Computed values

solid Ga2(tBu)4(C2H6NO)2 (C2H6NO has SMILES CN(C)[O-]), P-1 molecular crystal with 2 formula units in the primitive unit cell
functional: rev-vdW-DF2
density: 1.327 g cm⁻³

gas-phase dissociation Rh(C5Me5)(C2H4)⁺ → Rh(C5Me5)⁺ + C2H4
functional: ωB97M-V//ωB97X-D3(BJ)
remark: not checked against measurements
E_diss at 0 K: 1.58 eV

lanthanum-doped HfO2/SiO2 on (001) silicon, O atom (bonded to 2 Si at 1.65 to 1.68 Å with an angle of 131°; 3.2 Å from the defect's centre; 1.4 Å into the amorphous SiO2 from the Si/SiO2 interface at the channel's upper face) at a Si dangling bond (backed by three Si) (charge 0; spin moment 1 μB; 0.7 Å into the Si from the Si/SiO2 interface at the channel's upper face) in a stack
functional: HSE06
remark: one small model of the interface
ground-state intrinsic atomic orbital (IAO) charge on the oxygen atom: -0.89 e

a-InGaZnO4 with 6.9 OH/nm², etch step *In + *OH + HF(g) + H2O(g) → *In-F + H2O(g) + H2O(g) (HF turning OH into H2O, with H2O as the proton's relay, with its F going to In), cell area 1.16 nm²
functional: RPBE//r2SCAN+rVV10
remark: not checked against measurements; one patch of a glass that a learned potential made; the surface is metastable, as it has a lower form
pre-reaction coadsorption energy of both molecules, negative when bound: -1.14 eV
energy of reaction between the separated reactants and the separated products: -0.62 eV
energy of the adsorbed product state with respect to the separated reactants: -1.13 eV
E_des of both gaseous products: 0.52 eV

Zr-doped rutile TiO2 (1 Zr replacing Ti in 8 formula units), coherent (110) epilayer on MoO2 substrate, SG Cm
functional: PBEsol
remark: not checked against measurements; for one orientation of the dopants
lowest Γ-point optical phonon frequency (24-atom cell, no LO-TO splitting): 40 cm-1
highest long-wavelength optical phonon frequency (24-atom cell, no longitudinal-transverse splitting): 812 cm-1

a-SiO2 (4.1 OH/nm²), reaction [C4H7O2]* + MoCl5 → Cl* + [C4H7O2]MoCl4 at a full inhibitor layer of butanoic acid (bound by nPrCOOH + OH* → C4H7O2* + H2O; 3.4 per nm²), less one molecule per cell,, at a gas pressure of 10 Pa, in a 1.45 nm² simulation cell
functional: transition-state theory on optB88-vdW//r2SCAN+rVV10
remark: not checked against measurements; one patch of a glass that a learned potential made; the slab has a lower form; with estimated vibrations
log10 of the rate constant from the adsorbed state in s⁻¹ at 400 °C: -0.7

amorphous Al2O3 with 7.2 OH per nm², surface O atom (bonded to 3 Al; accepting an H bond from O; 2.9 Å below the adsorbate-free surface's top heavy atom) beside intact adsorbed SiCl2, coverage 0.90 per nm²
functional: r2SCAN on r2SCAN+rVV10 geometries
remark: one small patch, and a learned potential made the glass; the surface is metastable, as it has a lower form; at best metastable, as a reacted form is lower; a bond of the surface opens
O Bader charge (ground state): -1.64 e
final-state Bader charge of O, including the core-hole charge: -0.94 e

electron-induced cleavage of a free InH3(NH3) molecule into neutral InH3, the NH3⁺ fragment ion and 2 outgoing electrons
functional: ωB97M-V//ωB97X-D3(BJ)
remark: not checked against measurements
thermodynamic threshold energy at 0 K: 10.83 eV

EtCOOH adsorbed on bare θ-TaN(0001), ending in Ta, coverage 1.12 per nm², reacted: split into C3H5 (on Ta), O (on Ta) and OH (on Ta), 2 C-O bonds opened
functional: rev-vdW-DF2
remark: the same calculation in r2SCAN+rVV10 missed its lab check; the surface is metastable, as it has a lower form; other products may be lower
energy of reactive adsorption from the gas phase, negative for exothermic adsorption: -7.70 eV

aluminum-doped wurtzite Zn0.67Mg0.33O (4.17% of the cation sites) with 2.08% compensating cation vacancies, fully relaxed, single Zn29Mg16Al2O48 SQS
functional: HSE06
remark: not checked against measurements
unit-cell dimension a: 3.249 angstrom
c-axis length: 5.172 angstrom

adsorbate-free W(110), surface W atom (bonded to 10 W, and to O of the adsorbate; 0.1 Å above the adsorbate-free surface's top heavy atom; one of 2 alike) beside reacted MoO2Cl2 (split into ClMoO2 (on W) and Cl (on W)), coverage 0.88 × 10¹⁴ cm⁻²
functional: PBEsol ΔSCF on r2SCAN+rVV10 geometries
remark: its lab check passed, but had no case like this; other products may be lower
W 4f7/2 core-level binding energy relative to E_F (calibrated against one experimental peak): 31.47 eV
XPS chemical shift of W 4f7/2 from the substrate component: 0.08 eV

one Na atom on free-standing monolayer 1T-PtS2 with two S vacancies, one in each face and as close as they can be
functional: HSE06+rVV10 on r2SCAN+rVV10 geometries
remark: not checked against measurements; the empty opening is metastable
cross-layer diffusion barrier starting at the landing site: 2.46 eV

one He atom on free-standing graphene with a Stone-Wales defect, at the penetration transition state
functional: r2SCAN+rVV10
substrate deformation energy: 0.67 eV
M_tot (spin): 0.00 μB

Cl–Si(100)(2×1) with one Si–Cl bond per dimer atom, N atom (bonded to 3 C; one of 2 alike) of intact adsorbed 1,3-dimethylimidazol-2-ylidene, coverage 0.85 × 10¹⁴ cm⁻²
functional: PBEsol ΔSCF on r2SCAN+rVV10 geometries
remark: not checked against measurements; a bond of the surface opens; less sure, as electrons probably drifted into a level that the hole pulls down
core-level N 1s binding-energy shift (relative to N bonded to 3 C in gaseous IMe): 0.82 eV

gas-phase dissociative attachment (e + GaBr3(CO) → CO + GaBr3⁻)
functional: ωB97M-V//ωB97X-D3(BJ)
remark: not checked against measurements
thermodynamic threshold energy at 0 K: -1.79 eV

gaseous HfCl3(StBu), name: (tert-butanethiolato)trichlorohafnium
functional: binary-encounter-Bethe (BEB) theory on Hartree-Fock orbitals with an ωB97M-V threshold
remark: not checked against measurements; Hartree-Fock's electronic state may differ from DFT's
peak electron-impact total ionization cross section (TICS): 25.8 Å²
electron energy E_max at peak ionization cross section: 72 eV

gas-phase protolysis Ni(CH2CHCH2)Cp + CH3OH → Ni(CH2CHCH2)(CH3O) + CpH
functional: ωB97X-D3(BJ)
r_Ni–O (new bond in product 1): 1.74 angstrom
Ni-O Mayer BO (bond formed, product 1): 0.88
q_Ni (Hirshfeld, product 1): 0.21 e
r(H–C) for the bond formed in the second product: 1.11 angstrom
Mayer bond order (MBO) of the newly formed H–C bond in the second product: 0.92

shorted MIM structure with rhodium-terminated RhAl(001) plates and a (001)-oriented P4mm KNbO3 insulator, monodomain ferroelectric of 17 cation planes with KO terminations, CsCl-type RhAl epitaxially strained to it, atomically sharp interfaces
functional: LDA on r2SCAN+rVV10 geometries
remark: the same calculation in HSE06 missed its lab check; the electrode is strained by up to 5.6%; carriers spilled into the film in r2SCAN+rVV10, so barriers and fields reflect a pinned band edge, not the interface
electron Schottky barrier height with polarization pointing away from the interface: 0.66 eV
conduction-band offset from the electrode Fermi level (P toward the interface): -0.12 eV
hole Schottky barrier height with polarization pointing away from the interface: 0.86 eV
φ_Bp at the interface where P points from the film into the electrode: 1.63 eV

CH3CCHC(C)O on the (321) surface of molybdenum
functional: rev-vdW-DF2
adsorbate net charge from Bader charge analysis: -2.26 e
adsorption-induced work function shift Δφ for a surface area of 1.11 nm² per adsorbate: -0.28 eV
highest adsorbate normal-mode frequency (harmonic approximation): 3002 cm-1

reaction SiHI3* → SiHI2* + I* on Si-terminated ZrSi2(021) (axes c < a < b)
functional: RPBE//rev-vdW-DF2
remark: not checked against measurements
reaction energy relative to isolated adsorbed species, without coadsorbate interactions: -1.94 eV

peroxide defect formed by hole self-trapping (charge state +2) in amorphous In-Ga-Zn-O (In:Ga:Zn = 1:3:6), location: within a few Å of O (VBM site), original bonds: Ga 1.87 Å, Zn 1.94 Å, Zn 1.95 Å, Zn 2.24 Å
functional: r2SCAN
remark: a learned potential made the glass; not checked against measurements, and a related check on crystals missed; a single hole may be bound too weakly; one site in one model; the holes would rather be in the valence band
effective electron–electron correlation energy U: -0.10 eV

dissociative ionization of gas-phase CoOI by electron impact to give CoI⁺ + O + 2e⁻
functional: CCSD(T)//ωB97X-D3(BJ)
remark: not checked against measurements; a large triples correction
thermodynamic threshold energy at 0 K: 12.66 eV

rock salt GaN with Sc on 66.7% of the cation sites, stress-free, one quasi-random Sc32Ga16N48 cell
functional: r2SCAN+rVV10
average Bader charge per Ga atom: 1.66 e
average Bader charge per Sc atom: 1.90 e
average Bader charge per N atom: -1.82 e

non-crystalline In-Zn oxide of metal composition In:Zn = 1:1, interstitial H (charge 0; as H on metal; nearest metals Zn at 1.7 Å, In at 2.2 Å, Zn at 2.3 Å, In at 2.6 Å and Zn at 2.9 Å)
functional: LAK on r2SCAN geometries
remark: not checked against measurements; a learned potential made the glass; the structure isn't a minimum in HSE06; this form is never the stable one in HSE06
square root of the second central moment of the full EPR spectrum due to In, Ga and H hyperfine interactions: 21.7 mT
RMS field spread σ_B of the whole In, Ga and H EPR hyperfine pattern about its center of gravity (largest single-nucleus contribution excluded): 16.0 mT
spin delocalization (participation ratio, fraction of the ~160-atom cell): 0.054